SevenNet-0 (machine-learned potential) predicts that Cr10FeCo (I4/mmm) has an elastic constant C44 of 4.44 GPa and a Poisson's ratio (Hill average) of 0.456. HSE06+D3 predicts that rhombohedral LiAg$_2$PCl$_6$ (No. 146) (-3% (0001) biaxial strain) has a lattice constant a of 6.917 Å, a lattice constant c of 23.45 Å, a density of 2.390 g/cm³, a mean distance to the nearest neighbour of 2.183 Å, a shortest distance from Cl to its first shell of neighbours of 2.020 Å and a longest distance from Cl to its first shell of neighbours of 2.562 Å.